First-principles data

Q: What does PBEsol + Landauer transport give for P at the Σ7 (21$\bar{3}$0)[0001] symmetric tilt grain boundary in hcp Ru (substituting for Ru, 1.64 solute atoms per nm²) (remark: the same calculation in r2SCAN missed its lab check on pure metals' clean boundaries; the solute changed the boundary's structure; may not be converged)?
A: The added area-specific resistance vs. the undoped boundary is 0.119 fΩ m², the resistance-area product is 0.698 fΩ m², the average reflection probability R is 50.5 % and the ballistic Landauer conductance per unit area is 0.7228 ×10¹⁵ S/m².

Task: estimate the r²SCAN + Landauer transport result for the fcc Rh Σ3(111)[1$\bar{1}$0] symmetric tilt GB (coherent twin) with O solute (interstitial, 1.33 solute atoms per nm²) (remark: this method missed its lab check on pure metals' clean boundaries; the solute hardly binds there; the solute's site lies off the boundary plane; may not be converged).
Answer: added area-specific resistance vs. the undoped boundary 0.0795 fΩ m², resistance-area product 0.153 fΩ m², average reflection probability R 25.3 % and ballistic Landauer conductance per unit area 1.652 ×10¹⁵ S/m²

Q: What does LAK + Landauer transport give for the L12 Al$_{3}$Sc Σ5 (310)[001] symmetric tilt boundary with Cl replacing Al (1.89 solute atoms per nm²) (remark: the same calculation in r2SCAN missed its lab check on pure metals' clean boundaries; may not be converged)?
A: The added area-specific resistance vs. the undoped boundary is 0.020 fΩ m², the resistance-area product is 1.83 fΩ m², the average reflection probability R is 51.4 % and the ballistic Landauer conductance per unit area is 0.2803 ×10¹⁵ S/m².

Task: estimate the LAK + Landauer transport result for interstitial B at the (112)[1-10] symmetric tilt grain boundary in C11b MoSi2 (4.89 solute atoms per nm²) (remark: the same calculation in r2SCAN missed its lab check on pure metals' clean boundaries; the functionals differ widely on the added resistance; may not be converged; sensitive to the cell, as the crystal has few channels).
Answer: added area-specific resistance vs. the undoped boundary -1.5 fΩ m², resistance-area product 14.9 fΩ m², average reflection probability R 63.4 % and ballistic Landauer conductance per unit area 0.04264 ×10¹⁵ S/m²

Task: estimate the PBEsol + Landauer transport result for Ag at the Σ9 (111)/(-1-15)[1-10] asymmetric tilt grain boundary in fcc Cu (substituting for Cu, 3.01 solute atoms per nm²) (remark: the same calculation in r2SCAN missed its lab check on pure metals' clean boundaries; a lower structure may exist; may not be converged).
Answer: added area-specific resistance vs. the undoped boundary 0.013 fΩ m², resistance-area product 0.156 fΩ m², mean reflection coefficient for electrons arriving from the (111) grain 14.2 %, mean reflection coefficient for electrons arriving from the ($\bar{1}$$\bar{1}$5) grain 15.6 % and ballistic Landauer conductance per unit area 0.9559 ×10¹⁵ S/m²

Q: What does LAK + Landauer transport give for interstitial F at the (101)[010] symmetric tilt grain boundary in θ-CuAl2 (1.08 solute atoms per nm²) (remark: the same calculation in r2SCAN missed its lab check on pure metals' clean boundaries; a lower structure of the clean boundary exists; may not be converged)?
A: The added area-specific resistance vs. the undoped boundary is 0.104 fΩ m², the resistance-area product is 0.781 fΩ m², the average reflection probability R is 42.8 % and the ballistic Landauer conductance per unit area is 0.5476 ×10¹⁵ S/m².

Q: What does LAK + Landauer transport give for C at the asymmetric 35.4° grain boundary (1 -4 1)/(-11 -4 5) (Σ27) in bcc Mo (lowest arrangement found, 6.33 solute atoms per nm²) (remark: the same calculation in r2SCAN missed its lab check on pure metals' clean boundaries; the solute changed the boundary's structure)?
A: The added area-specific resistance vs. the undoped boundary is 0.286 fΩ m², the resistance-area product is 1.28 fΩ m², the mean reflection coefficient for electrons arriving from the (1 $\bar{4}$ 1) grain is 60.5 %, the mean reflection coefficient for electrons arriving from the ($\bar{1}$1 $\bar{4}$ 5) grain is 59.7 % and the ballistic Landauer conductance per unit area is 0.4689 ×10¹⁵ S/m².

Task: estimate the LAK + Landauer transport result for Ru substituting for Al at the asymmetric 52.2° grain boundary (3 -4 0)/(2 -11 10) (Σ75) in CsCl-type RuAl (lowest arrangement found, 3.0 antisite atoms per nm²) (remark: the same calculation in r2SCAN missed its lab check on pure metals' clean boundaries; includes any change in the boundary's own structure; without spin, though a magnetic state lies lower).
Answer: added area-specific resistance vs. the undoped boundary 0.275 fΩ m²

Q: What does PBEsol + Landauer transport give for Cl substituting for Co at the Σ3 (112)[1-10] symmetric tilt grain boundary in fluorite CoSi2 (2.89 solute atoms per nm²) (remark: the same calculation in r2SCAN missed its lab check on pure metals' clean boundaries; the solute changed the boundary's structure; may not be converged)?
A: The added area-specific resistance vs. the undoped boundary is 0.59 fΩ m², the resistance-area product is 2.20 fΩ m², the average reflection probability R is 64.2 % and the ballistic Landauer conductance per unit area is 0.2925 ×10¹⁵ S/m².

Q: What does PBEsol + Landauer transport give for titanium at a Σ5 coincidence-site-lattice symmetric tilt boundary in fcc Ir, (210) plane and [001] tilt axis (substituting for Ir, 1.21 solute atoms per nm²) (remark: the same calculation in r2SCAN missed its lab check on pure metals' clean boundaries; may not be converged)?
A: The added area-specific resistance vs. the undoped boundary is 0.082 fΩ m², the resistance-area product is 0.530 fΩ m², the average reflection probability R is 52.3 % and the ballistic Landauer conductance per unit area is 0.9864 ×10¹⁵ S/m².

Q: What does LAK + Landauer transport give for Si substituting for Ni at the Σ3 (111)[1-10] symmetric tilt grain boundary in CsCl-type NiAl (3.52 solute atoms per nm²) (remark: the same calculation in r2SCAN missed its lab check on pure metals' clean boundaries; may not be converged)?
A: The added area-specific resistance vs. the undoped boundary is 0.388 fΩ m², the resistance-area product is 1.11 fΩ m², the average reflection probability R is 54.4 % and the ballistic Landauer conductance per unit area is 0.4920 ×10¹⁵ S/m².

Task: estimate the PBEsol + Landauer transport result for Ti occupying Si sites at the (011) twin plane in C54 TiSi$_2$ (3.53 solute atoms per nm², with a the shortest axis and c the longest) (remark: the same calculation in r2SCAN missed its lab check on pure metals' clean boundaries; may not be converged).
Answer: added area-specific resistance vs. the undoped boundary 0.914 fΩ m², resistance-area product 1.70 fΩ m², average reflection probability R 50.9 % and ballistic Landauer conductance per unit area 0.2999 ×10¹⁵ S/m²

Task: estimate the PBEsol + SOC + Landauer transport result for Co at the Σ3 (111)[1-10] symmetric tilt grain boundary in bcc W (interstitial, 5.75 solute atoms per nm²) (remark: the same calculation in r2SCAN missed its lab check on pure metals' clean boundaries; may not be converged).
Answer: added area-specific resistance vs. the undoped boundary -0.21 fΩ m², resistance-area product 1.23 fΩ m², average reflection probability R 49.3 % and ballistic Landauer conductance per unit area 0.4013 ×10¹⁵ S/m²

Task: estimate the r²SCAN + Landauer transport result for interstitial H at the (011) twin boundary in MnP-type NiSi (3.01 solute atoms per nm²) (remark: this method missed its lab check on pure metals' clean boundaries; may not be converged).
Answer: added area-specific resistance vs. the undoped boundary 0.1 fΩ m², resistance-area product 1.93 fΩ m², average reflection probability R 52.1 % and ballistic Landauer conductance per unit area 0.2695 ×10¹⁵ S/m²